[MACE-MPA-0 (machine-learned potential)] GeTa₄C₄Sn [I4̄, tetragonal] (remark: doubtful: it relaxed to a cell whose proportions differ from the given one's by over 8%): volume = 16.2 Å³/atom
[rev-vdW-DF2] Sn5Te7 [P-3m1]: volume = 31.9 Å³/atom